Si<sub>0.5</sub>Ge<sub>0.5</sub>(100) with all dimers as OH–Si–Ge–H, alternating in orientation along the row, Cl atom (bonded to Si of the surface) of reacted Cl2 (split into Cl (on Ge) and Cl (on Si)), coverage 0.82 per nm² by HSE06 ΔSCF on r2SCAN+rVV10 geometries (remark: not checked against measurements; one random arrangement of the alloy; other products may be lower) -> Cl 2p3/2 core-level shift with respect to Cl bound to another Cl in gaseous Cl<sub>2</sub> -4.23 eV
4H-carborundum, Mg replacing Si (Mg<sub>Si</sub>), 4H polytype, quasi-cubic (k) Si site, charge -2 by r2SCAN + T-matrix (remark: not checked against measurements; the defect's scattering is probably a little low; a charged defect's resonance can depend on the cell's size) -> minimum resonant phonon-scattering frequency, sharp or broad, from the phase shifts δ(ω) 8.0 THz
tetragonal strontium titanium oxide, Hg replacing Ti (Hg<sub>Ti</sub>), charge -2, atom: O with 1 Ti at 1.80 Å, 1 Hg at 2.23 Å and 3 Sr at 2.49 to 2.91 Å, 2.2 Å from the defect by HSE06 ΔSCF on r2SCAN geometries (remark: such values missed their lab check) -> O 1s BE shift referenced to the same crystallographic site in the pristine host -0.21 eV, O 1s core-level shift with respect to the site-averaged pristine bulk value -0.20 eV
hfac (hexafluoroacetylacetonate) H-loss step Rh(hfac)(CO)<sub>2</sub>* → Rh(CF<sub>3</sub>C(O)CC(CF<sub>3</sub>)O)(CO)<sub>2</sub>* + H* on Rh(211) precovered with 5.6 CO per nm², 1.78 nm² cell, hfac: hexafluoroacetylacetonate by harmonic transition-state theory on RPBE//rev-vdW-DF2 (remark: may be too fast, as any rise to the separated fragments isn't counted) -> log10 γ (reaction probability per gas-phase collision with the surface, no blocking by the layer, 300 °C) -26.3
cubic nickel disilicide [#225], vacancy-assisted Ir migration, starting from Ir on Si's site and a vacancy of Si, whose lowest pair has Ir moved to Ni's site, rich limits set by the pure elements or spontaneous vacancies, ignoring other compounds by PBEsol on r2SCAN geometries (remark: the same calculation in r2SCAN missed its lab check; may not be converged with the cell's size; an upper bound; diffusion in real samples may be far faster) -> activation energy of diffusion with equilibrium vacancies, Ni-rich 1.63 eV, activation energy of diffusion with equilibrium vacancies, Si-rich 2.31 eV
HBr adsorbed on Ge(100)-(2×1), with one SH and one H on each dimer, and every SH on the same side of the row, coverage 0.78 per nm², intact by r2SCAN+rVV10 -> shortest Br-H···S hydrogen bond length, from adsorbate H to acceptor S 2.06 Å, largest Br-H bond length change, adsorbed minus free molecule 0.072 Å
reaction Si2H6* → 2 SiH3* on Ru/Si-terminated CsCl-type RuSi(110) precovered with 6.2 CO per nm², 0.97 nm² cell by harmonic transition-state theory on r2SCAN+rVV10//rev-vdW-DF2 (remark: the same calculation in rev-vdW-DF2 missed its lab check on clean surfaces' barriers) -> base-10 logarithm of the per-site reverse rate constant in s⁻¹ at 300 °C and unit coverages -9.1, log10 γ (reaction probability per gas-phase collision with the surface, no blocking by the layer, 300 °C) -3.9
germanium Ge-Ge bond oxidation (aqueous, oxidizer Br<sub>2</sub>, cluster model Ge(GeH<sub>3</sub>)(OH)<sub>2</sub>-GeH<sub>3</sub>), 3 further explicit waters, etchant at 1 mol/L, one-step oxidation by ωB97M-V/C-PCM//B3LYP-D4 (remark: this method missed its lab check; the change with temperature is unreliable; ωB97M-V's barriers for Ge and SiGe are far above those from measured etch rates) -> per-bond log10 TST rate (rate in s⁻¹) for 1 M etchant at T = 80 °C -1.0